DFT results

With r²SCAN+D3(BJ)-ATM, we obtain for a (11-20)-oriented rhombohedral BiGaO3 surface (space group R-3, rhombohedral) (10.3 Å slab) an ionization potential (IP) of 6.24 eV. With HSE06, we obtain for neutral antisite scandium on the bismuth sublattice (ScBi) in a sheet of ScBiTe3 (35-atom simulation cell) (remark: doubtful) an ionization potential (IP) of 6.48 eV. Calculations on a nanosheet of GaCl3 with PBEsol yield an ionization potential (IP) of 7.88 eV. With HISS, we obtain for a (0 0 1)-oriented tetragonal Rh2MoO6 surface (space group P4_2/mnm, tetragonal) (18.0 Å slab) an ionization potential (IP) of 4.41 eV. Calculations on a (0 1 0)-oriented monoclinic Bi3PS3 surface (space group P2_1/m, monoclinic) (10.2 Å slab) with HSE06 yield an ionization potential (IP) of 4.96 eV. With HSE06, we obtain for a film with its surfaces parallel to the (11-20) planes of RbNaTlBi (thickness ≈ 11 Å, indices referred to the ordered cell, In substituted for the outermost Na) an ionization potential (IP) of 3.63 eV. With HSE06, we obtain for a (11-20)-oriented rhombohedral HgZn3S3Se surface (space group R3m, rhombohedral) (3.9 Å slab) an ionization potential (IP) of 6.53 eV. With HSE06+D3, we obtain for a nanosheet of monoclinic Bi2Sb2STe5 (space group P2/m, monoclinic) (2-layer) an ionization potential (IP) of 5.26 eV. Calculations on a film with its surfaces parallel to the (100) planes of Cs2MoOF5 (film thickness ~10 Å, {110}-oriented with respect to the parent cubic axes, Br in place of the outermost F) with SOGGA yield an ionization potential (IP) of 4.91 eV. With r²SCAN+D3(BJ), we obtain for a nanosheet of rhombohedral La2PbI2 (space group R-3m, rhombohedral) (1-layer slab) an ionization potential (IP) of 4.53 eV. Calculations on a (1 1 0)-oriented cubic MoO2 surface (space group Fm-3m, cubic) (8.7 Å slab) with r2SCAN yield an ionization potential (IP) of 4.21 eV. With r²SCAN+SOC, we obtain for a (0 1 0)-oriented monoclinic Ga2Al2NP3 surface (space group Cm, monoclinic) (7.3 Å slab) an ionization potential (IP) of 5.75 eV. With PBEsol, we obtain for a (0 1 0)-oriented monoclinic K2BeO2 surface (space group P2_1/c, monoclinic) (8.6 Å slab) an ionization potential (IP) of 3.42 eV. With optB88-vdW, we obtain for a (0 1 0)-oriented monoclinic Si3CSn2 surface (space group Cm, monoclinic) (3.8 Å slab) an ionization potential (IP) of 5.01 eV. Calculations on the (100) surface of Cu2O (space group Cmcm) (3.7 Å film) with PBEsol yield an ionization potential (IP) of 5.43 eV. In the lab, Cu2O (Pn-3m) shows an ionisation energy of 5.4 eV. Calculations on a nanosheet of triclinic PtTeCl2 (space group P-1, triclinic) (1-layer slab) with TASK yield an ionization potential (IP) of 7.23 eV. With HISS, we obtain for the (110) surface of Al2PAs (space group I-42d) (9.8 Å film) an ionization potential (IP) of 6.32 eV. Calculations on a (11-20)-oriented rhombohedral In4GaAs5 surface (space group R3m, rhombohedral) (6.4 Å slab) with PBEsol yield an ionization potential (IP) of 4.95 eV. With r²SCAN+rVV10, we obtain for a sheet of CrSeI (space group P21/m) (1 layer) an ionization potential (IP) of 5.63 eV. Calculations on a (0 1 0)-oriented orthorhombic CdZnO2 surface (space group Pna2_1, orthorhombic) (10.3 Å slab) with LDA yield an ionization potential (IP) of 6.11 eV. With r²SCAN+D3(BJ), we obtain for a nanosheet of monoclinic Sn3S4Se2 (space group C2/m, monoclinic) (1-layer slab) an ionization potential (IP) of 6.51 eV. With HSE06, we obtain for the (100) surface of KLiS (space group P4/nmm) (17.1 Å film) an ionization potential (IP) of 4.69 eV. Calculations on the (11-20) surface of Ca2MgO3 (space group P-3m1) (6.5 Å film) with HSE06 yield an ionization potential (IP) of 4.79 eV. Calculations on a nanosheet of monoclinic CuSO4 (space group P2_1/m, monoclinic) (3-layer) with rev-vdW-DF2 (remark: not the ground state) yield an ionization potential (IP) of 7.30 eV. With LDA, we obtain for a (0 0 1)-oriented tetragonal Cs2TlVSe4 surface (space group I-42m, tetragonal) (11.5 Å slab) an ionization potential (IP) of 4.77 eV. With r2SCAN, we obtain for the (100) surface of GaAl2AsSb2 (space group I-4m2) (4.2 Å film) an ionization potential (IP) of 5.21 eV. With r2SCAN, we obtain for the (010) surface of Co2V2O7 (space group C2/m) (12.7 Å film) an ionization potential (IP) of 5.80 eV. With r2SCAN, we obtain for a (1 0 0)-oriented tetragonal K2MgH4 surface (space group I4/mmm, tetragonal) (10.0 Å slab) an ionization potential (IP) of 3.81 eV. Calculations on a (1 0 0)-oriented orthorhombic RbAuS2 surface (space group Cmcm, orthorhombic) (11.4 Å slab) with HSE06 yield an ionization potential (IP) of 4.87 eV. With HSE06, we obtain for the (010) surface of Sc2InN3 (space group C2/c) (14.4 Å film) an ionization potential (IP) of 4.64 eV. With HISS+SOC, we obtain for a sheet of HfZr3Se8 (space group R-3m) (2 layers) an ionization potential (IP) of 6.28 eV. Calculations on the (010) surface of Ba2GeO2S2 (space group P21/m) (9.2 Å film) with r²SCAN+D3(BJ) yield an ionization potential (IP) of 5.95 eV.